DFT results

| formula | symmetry | system | theory | strain energy [meV atom⁻¹] | applied uniaxial stress (σ > 0 for tension) [GPa] |
|---|---|---|---|---|---|
| molybdenum thallium telluride (Mo3TlTe3) | P63/m | [11-20] axis strained uniaxially by -1.5% | PBEsol | 0.787 | -0.619 |
| copper scandium aluminum oxide (Cu2ScAlO4) | C2/m | [010] axis strained uniaxially by +1% | r2SCAN | 0.645 | 2.069 |